{"compound": "ordered AlP₀.₇₅As₀.₂₅", "space_group": "R3m, rhombohedral", "method": "GFN1-xTB (tight binding)", "isotropic shear modulus μ (Hill approximation) [GPa]": 35.46, "Young's modulus E in the Hill approximation [GPa]": 90.83, "elastic stiffness c11 [GPa]": 124.3, "elastic stiffness c12 [GPa]": 45.55, "elastic stiffness c13 [GPa]": 37.31, "elastic stiffness c33 [GPa]": 132.6}